Simulation summary

Formula; System; Method; Shortest bond from adsorbate N to surface Cu [Å]
di-sec-butylamine adsorbed on bare Cu(111); molecular adsorbate, areal density 0.67 nm⁻²; rev-vdW-DF2; 2.23